Q: What does r2SCAN meta-GGA give for Sr₂AsI in R3̄m?
A: The compression modulus is 29 GPa.

Q: What does mBEEF give for Mg₂SeS in P4̄m2 (-2% uniaxial strain along [100])?
A: The cell volume per atom is 24.1 Å^3/atom.

Q: What does r2SCAN meta-GGA give for SrLi₂Ag in Cmcm?
A: The cell volume per atom is 26.4 Å^3/atom.

Task: estimate the r2SCAN meta-GGA result for RhCu₂ in Cmcm.
Answer: density of electronic states g(E) within roughly 0.2 eV on either side of the Fermi level 1.003 states/eV per atom, isotropic shear modulus μ (Hill approximation) 57.10 GPa, VRH-averaged elastic modulus E 155.8 GPa, ν (Hill average) 0.364, longitudinal wave velocity of the polycrystalline aggregate 5.102 km s⁻¹ and speed of sound (shear waves, polycrystal) 2.358 km s⁻¹

Task: estimate the PET-OMat-S (machine-learned potential) result for Cu₂Co₂PtAl₅ in C2/m.
Answer: compression modulus 148 GPa

Q: What does HSE06 hybrid DFT give for Pb₅HgS₆ in C2/m?
A: The length of lattice vector a is 7.263 Å, the lattice parameter b is 12.40 Å, the unit-cell parameter c is 7.303 Å, the density is 7.679 g/cm3, the nearest-neighbor distance averaged over all atoms is 2.823 Å and the interaxial angle β in the conventional cell is 110.0 deg.

Q: What does r2SCAN meta-GGA give for Pb₅CdSe₃Te₃ in P3m1?
A: The formation enthalpy is -0.57 eV per atom.

Q: What does HSE06 hybrid DFT give for Cu2In3Sn in Cmmm?
A: The cell volume per atom is 21.5 Å^3/atom.

Task: estimate the DFT-LDA result for LiHfPtGa in F4̄3m.
Answer: cell volume per atom 14.8 Å^3/atom

Q: What does r2SCAN meta-GGA give for Cs2MoI3Br3 in P-3m1 (-2% biaxial strain in the (0001) plane)?
A: The length of lattice vector a is 7.754 Å, the unit-cell parameter c is 13.20 Å, the density is 4.747 g/cm3, the nearest-neighbor distance averaged over all atoms is 2.920 Å, the shortest I–neighbor distance in the first coordination shell is 2.757 Å and the longest I bond length in the first coordination shell is 2.757 Å.

Task: estimate the TASK result for Cs₂SiF₆ in Fm3̄m.
Answer: calculated band gap 10.96 eV

Experimentally, GaS (P63/mmc) has a smallest direct gap of 2.8 eV (298 K, approximate one-photon absorption edge).
Task: estimate the TM result for GaS in I4/mmm (remark: doubtful: the gap is so narrow that the bands may be crossed or inverted).
Answer: calculated minimum vertical band gap 1.668 eV

Q: What does DD-r2SCANH give for C₈H₂Cl₄O₄ in C2/m (at 3 GPa)?
A: The calculated band gap is 5.70 eV.

Task: estimate the TM result for Co4Ga in I4/m (-3.6% biaxial strain in the (001) plane).
Answer: calculated band gap 0.00 eV

Q: What does r2SCAN meta-GGA give for Cu₃TeF₈ in C222 (on the lattice of Ag3TeF8)?
A: The highest spin moment of any atom is 0.404 Bohr magnetons.

Q: What does MACE-MPA-0 (machine-learned potential) give for MgRh₆Pt in C2/m?
A: The cell volume per atom is 14.4 Å^3/atom.